First-principles data

## Al$_{27}$Co$_{6}$La$_{2}$ (space group R$\bar{3}$m, #166)
r2SCAN meta-GGA results
shear modulus: 64 GPa
Young's modulus: 157 GPa

## LiAsN2 (space group I-42d)
r2SCAN+rVV10 results
shear modulus: 71 GPa
Young's modulus: 177 GPa

## Nb$_{3}$Bi$_{2}$BaCsO$_{12}$ (space group R32, #155)
r2SCAN meta-GGA results
shear modulus: 23 GPa
Young's modulus: 58 GPa

## AlGeH$_{3}$CO$_{3}$ (space group R$\bar{3}$, #148)
r2SCAN+D4 results
shear modulus: 24 GPa
Young's modulus: 58 GPa

## PbPtLu (space group F$\bar{4}$3m, #216)
r2SCAN meta-GGA results
shear modulus: 33 GPa
Young's modulus: 90 GPa

## θ-AlF$_{3}$
r2SCAN meta-GGA results
shear modulus: 78 GPa
Young's modulus: 191 GPa

## Pb$_{2}$GaCu (space group I4/mcm, #140)
r2SCAN meta-GGA results
shear modulus: 15 GPa
Young's modulus: 41 GPa

## La7Sc8ThO24 (space group P-1)
r2SCAN meta-GGA results
shear modulus: 81 GPa
Young's modulus: 209 GPa

## AlHg$_{2}$Mg$_{2}$LiS$_{6}$ (space group P1, #1)
r2SCAN+rVV10 results
shear modulus: 17 GPa
Young's modulus: 47 GPa

## In$_{2}$Pt$_{5}$Hf (space group I4/mmm, #139)
r2SCAN meta-GGA results
shear modulus: 71 GPa
Young's modulus: 190 GPa

## Lu$_{2}$GdCs$_{3}$O$_{6}$ (space group P6$_{3}$/mcm, #193)
r2SCAN meta-GGA results
shear modulus: 46 GPa
Young's modulus: 117 GPa

## Ru2ZnSn (space group Fm-3m)
r2SCAN+rVV10 results
shear modulus: 92 GPa
Young's modulus: 240 GPa

## Sc2HfN3 (space group P-3m1)
r2SCAN meta-GGA results
shear modulus: 177 GPa
Young's modulus: 423 GPa

## TaBe$_{3}$N$_{3}$ (space group P6$_{3}$/mmc, #194)
r2SCAN meta-GGA results
shear modulus: 195 GPa
Young's modulus: 468 GPa

## CsSc2Te2 (space group I4/mmm)
r2SCAN meta-GGA results
shear modulus: 14 GPa
Young's modulus: 35 GPa

## Rh$_{6}$SrSbAs$_{3}$ (space group P$\bar{6}$m2, #187)
DFT-LDA results
shear modulus: 63 GPa
Young's modulus: 170 GPa

## NiFe2Si2O8 (space group P21/c)
r2SCAN+U results
shear modulus: 73 GPa
Young's modulus: 185 GPa

## Pt$_{8}$Sc (space group I4/mmm, #139)
r2SCAN meta-GGA results
shear modulus: 88 GPa
Young's modulus: 235 GPa

## Ta$_{3}$Y$_{2}$Ge$_{4}$ (space group P2$_{1}$/c, #14)
r2SCAN meta-GGA results
shear modulus: 93 GPa
Young's modulus: 230 GPa

## InZn$_{4}$Na$_{3}$F$_{12}$ (space group Pmc2$_{1}$, #26)
r2SCAN+rVV10 results
shear modulus: 31 GPa
Young's modulus: 82 GPa

## Sn$_{12}$BaTe$_{13}$ (space group R$\bar{3}$, #148)
r2SCAN+rVV10 results
shear modulus: 27 GPa
Young's modulus: 66 GPa

## Pu$_{4}$Ge$_{3}$ (space group I$\bar{4}$3d, #220)
r2SCAN meta-GGA results
shear modulus: 37 GPa
Young's modulus: 92 GPa

## Pa$_{3}$LuN$_{4}$ (space group P4/nmm, #129)
r2SCAN meta-GGA results
shear modulus: 107 GPa
Young's modulus: 277 GPa

## BiSnPt$_{6}$ (space group P4mm, #99)
r2SCAN meta-GGA results
shear modulus: 40 GPa
Young's modulus: 111 GPa

## Mo$_{7}$VK$_{2}$S$_{16}$ (space group P1, #1)
r2SCAN meta-GGA results
shear modulus: 20 GPa
Young's modulus: 50 GPa

## CaTi4Sn3O12 (space group Pmmn)
r2SCAN meta-GGA results
shear modulus: 46 GPa
Young's modulus: 115 GPa

## Mg6Sb2Te3 (space group Imm2)
r2SCAN+rVV10 results
shear modulus: 15 GPa
Young's modulus: 40 GPa

## FeBiSr$_{2}$Sb$_{2}$O$_{12}$ (space group P312, #149)
r2SCAN meta-GGA results
shear modulus: 42 GPa
Young's modulus: 110 GPa

## AlCu$_{4}$Ba (space group Cmmm, #65)
r2SCAN meta-GGA results
shear modulus: 28 GPa
Young's modulus: 74 GPa

## Zr$_{7}$Te$_{12}$ (space group P3m1, #156)
r2SCAN meta-GGA results
shear modulus: 27 GPa
Young's modulus: 66 GPa

## Nb$_{2}$NiSrBa$_{2}$O$_{9}$ (space group P$\bar{3}$m1, #164)
r2SCAN meta-GGA results
shear modulus: 85 GPa
Young's modulus: 215 GPa

## ZnLa$_{3}$SrLiSb$_{2}$O$_{12}$ (space group P2$_{1}$, #4)
r2SCAN meta-GGA results
shear modulus: 60 GPa
Young's modulus: 154 GPa